Simulation summary

r²SCAN with spin–orbit coupling gives Cs3BiPa2O9 in P-3m1 a valence-band spin splitting Δ$_v$ of 0.00 meV, an α (VB spin splitting) of 0.00 eV Å, a spin splitting of the conduction band of 0.00 meV and a CB spin-splitting coefficient α of 0.00 eV Å.

r²SCAN with spin–orbit coupling gives La4Si2O7S3 in I41/amd a valence-band spin splitting Δ$_v$ of 0.00 meV, an α (VB spin splitting) of 0.00 eV Å, a spin splitting of the conduction band of 0.00 meV and a CB spin-splitting coefficient α of 0.00 eV Å.

r²SCAN with spin–orbit coupling predicts that orthorhombic NaLiTi$_3$O$_7$ in Fmmm, no. 69 has a valence-band spin splitting Δ$_v$ of 0.00 meV, an α (VB spin splitting) of 0.00 eV Å, a spin splitting of the conduction band of 0.00 meV and a CB spin-splitting coefficient α of 0.00 eV Å.

r²SCAN with spin–orbit coupling predicts that CuNbO3 in R-3c has a valence-band spin splitting Δ$_v$ of 0.00 meV, an α (VB spin splitting) of 0.00 eV Å, a spin splitting of the conduction band of 0.00 meV and a CB spin-splitting coefficient α of 0.00 eV Å.

r²SCAN with spin–orbit coupling predicts that Sr3As4 in Fdd2 has a valence-band spin splitting Δ$_v$ of 1 meV, a spin splitting of the conduction band of 1 meV and a CB spin-splitting coefficient α of 0.11 eV Å.

r²SCAN with spin–orbit coupling predicts that orthorhombic Mg$_2$TiSiN$_4$ in Pmn2$_1$, no. 31 has a valence-band spin splitting Δ$_v$ of 0.00 meV, a spin splitting of the conduction band of 0.00 meV and a CB spin-splitting coefficient α of 0.06 eV Å.

r²SCAN with spin–orbit coupling gives MgZnW2N4 in P-3m1 a valence-band spin splitting Δ$_v$ of 0.00 meV, an α (VB spin splitting) of 0.00 eV Å, a spin splitting of the conduction band of 0.00 meV and a CB spin-splitting coefficient α of 0.00 eV Å.

r²SCAN with spin–orbit coupling predicts that rhombohedral Cs$_3$NbOS$_3$ in R3m, no. 160 has a valence-band spin splitting Δ$_v$ of 0.00 meV and a spin splitting of the conduction band of 0.00 meV.

r²SCAN with spin–orbit coupling predicts that monoclinic PbZrCl$_6$ in C2/m, no. 12 has a valence-band spin splitting Δ$_v$ of 0.00 meV, an α (VB spin splitting) of 0.00 eV Å, a spin splitting of the conduction band of 0.00 meV and a CB spin-splitting coefficient α of 0.00 eV Å.

r²SCAN with spin–orbit coupling predicts that orthorhombic ZnMoTeO$_6$ in P2$_1$2$_1$2, no. 18 has a valence-band spin splitting Δ$_v$ of 15 meV, a spin splitting of the conduction band of 26 meV and a CB spin-splitting coefficient α of 0.34 eV Å.

r²SCAN with spin–orbit coupling gives monoclinic Mg(H$_2$SO$_4$)$_2$(HSO$_4$)$_2$ in P2$_1$/c, no. 14 a valence-band spin splitting Δ$_v$ of 0.00 meV, an α (VB spin splitting) of 0.00 eV Å, a spin splitting of the conduction band of 0.00 meV and a CB spin-splitting coefficient α of 0.00 eV Å.

r²SCAN with spin–orbit coupling predicts that LaCuSnS3 in Pnma has a valence-band spin splitting Δ$_v$ of 0.00 meV, an α (VB spin splitting) of 0.00 eV Å, a spin splitting of the conduction band of 0.00 meV and a CB spin-splitting coefficient α of 0.00 eV Å.

r²SCAN with spin–orbit coupling gives rhombohedral Rb$_3$K$_5$Cl$_8$ in R$\bar{3}$m, no. 166 a valence-band spin splitting Δ$_v$ of 0.00 meV, an α (VB spin splitting) of 0.00 eV Å, a spin splitting of the conduction band of 0.00 meV and a CB spin-splitting coefficient α of 0.00 eV Å.

r²SCAN with spin–orbit coupling gives SrTeS3 in P21/m, no. 11 a valence-band spin splitting Δ$_v$ of 0.00 meV, an α (VB spin splitting) of 0.00 eV Å, a spin splitting of the conduction band of 0.00 meV and a CB spin-splitting coefficient α of 0.00 eV Å.

r²SCAN with spin–orbit coupling gives C18H15N5O in P-1 a valence-band spin splitting Δ$_v$ of 0.00 meV, an α (VB spin splitting) of 0.00 eV Å, a spin splitting of the conduction band of 0.00 meV and a CB spin-splitting coefficient α of 0.00 eV Å.

r²SCAN with spin–orbit coupling gives tetragonal BaO$_2$ in I4/mmm, no. 139 a valence-band spin splitting Δ$_v$ of 0.00 meV, an α (VB spin splitting) of 0.00 eV Å, a spin splitting of the conduction band of 0.00 meV and a CB spin-splitting coefficient α of 0.00 eV Å.

r²SCAN with spin–orbit coupling predicts that triclinic C$_{15}$H$_{16}$INO in P$\bar{1}$, no. 2 has a valence-band spin splitting Δ$_v$ of 0.00 meV, an α (VB spin splitting) of 0.00 eV Å, a spin splitting of the conduction band of 0.00 meV and a CB spin-splitting coefficient α of 0.00 eV Å.

r²SCAN with spin–orbit coupling gives P2SeO7 in Pa-3 a valence-band spin splitting Δ$_v$ of 0.00 meV, an α (VB spin splitting) of 0.00 eV Å, a spin splitting of the conduction band of 0.00 meV and a CB spin-splitting coefficient α of 0.00 eV Å.

r²SCAN with spin–orbit coupling gives trigonal RbPbScBr$_6$ in P$\bar{3}$1c, no. 163 a valence-band spin splitting Δ$_v$ of 0.00 meV, an α (VB spin splitting) of 0.00 eV Å, a spin splitting of the conduction band of 0.00 meV and a CB spin-splitting coefficient α of 0.00 eV Å.

r²SCAN with spin–orbit coupling predicts that orthorhombic Al$_2$O$_3$ in Pbcn, no. 60 has a valence-band spin splitting Δ$_v$ of 0.00 meV, an α (VB spin splitting) of 0.00 eV Å, a spin splitting of the conduction band of 0.00 meV and a CB spin-splitting coefficient α of 0.00 eV Å.

r²SCAN with spin–orbit coupling gives C11H12N2O2 in P-1 a valence-band spin splitting Δ$_v$ of 0.00 meV, an α (VB spin splitting) of 0.00 eV Å, a spin splitting of the conduction band of 0.00 meV and a CB spin-splitting coefficient α of 0.00 eV Å.

r²SCAN with spin–orbit coupling gives KLu(C2O4)2·4H2O in I41/a a valence-band spin splitting Δ$_v$ of 0.00 meV, an α (VB spin splitting) of 0.00 eV Å, a spin splitting of the conduction band of 0.00 meV and a CB spin-splitting coefficient α of 0.00 eV Å.

r²SCAN with spin–orbit coupling gives trigonal Ba$_3$CeRe$_2$N$_8$ in P$\bar{3}$m1, no. 164 a valence-band spin splitting Δ$_v$ of 0.00 meV, an α (VB spin splitting) of 0.00 eV Å, a spin splitting of the conduction band of 0.00 meV and a CB spin-splitting coefficient α of 0.00 eV Å.

r²SCAN with spin–orbit coupling predicts that monoclinic C$_8$H$_{16}$FeN$_4$Na$_2$O$_4$S$_2$ in P2$_1$/c, no. 14 has a valence-band spin splitting Δ$_v$ of 0.00 meV, an α (VB spin splitting) of 0.00 eV Å, a spin splitting of the conduction band of 0.00 meV and a CB spin-splitting coefficient α of 0.00 eV Å.

r²SCAN with spin–orbit coupling predicts that CaMgSnAs2 in Cmc21 has a valence-band spin splitting Δ$_v$ of 5 meV and a spin splitting of the conduction band of 24 meV.

r²SCAN with spin–orbit coupling gives Sc4TiO4Se4 in C2/m a valence-band spin splitting Δ$_v$ of 0.00 meV, an α (VB spin splitting) of 0.00 eV Å, a spin splitting of the conduction band of 0.00 meV and a CB spin-splitting coefficient α of 0.00 eV Å.

r²SCAN with spin–orbit coupling predicts that TlSrTeBr in R3m has a valence-band spin splitting Δ$_v$ of 65 meV, an α (VB spin splitting) of 0.66 eV Å, a spin splitting of the conduction band of 0.00 meV and a CB spin-splitting coefficient α of 0.17 eV Å.

r²SCAN with spin–orbit coupling predicts that monoclinic K$_2$Sr$_3$Si$_3$O$_{10}$ in C2/c, no. 15 has a valence-band spin splitting Δ$_v$ of 0.00 meV, an α (VB spin splitting) of 0.00 eV Å, a spin splitting of the conduction band of 0.00 meV and a CB spin-splitting coefficient α of 0.00 eV Å.

r²SCAN with spin–orbit coupling predicts that GaCdNaF6 in P-31c, no. 163 has a valence-band spin splitting Δ$_v$ of 0.00 meV, an α (VB spin splitting) of 0.00 eV Å, a spin splitting of the conduction band of 0.00 meV and a CB spin-splitting coefficient α of 0.00 eV Å.

r²SCAN with spin–orbit coupling predicts that CsHg2InBr4 in P1 has a valence-band spin splitting Δ$_v$ of 0.00 meV, an α (VB spin splitting) of 0.06 eV Å and a spin splitting of the conduction band of 29 meV.

r²SCAN with spin–orbit coupling gives hexagonal ZnS in P6$_3$mc, no. 186 a valence-band spin splitting Δ$_v$ of 0.00 meV and a spin splitting of the conduction band of 0.00 meV.

r²SCAN with spin–orbit coupling gives Ag2GaAlO4 in I-4 a valence-band spin splitting Δ$_v$ of 34 meV and a spin splitting of the conduction band of 0.00 meV.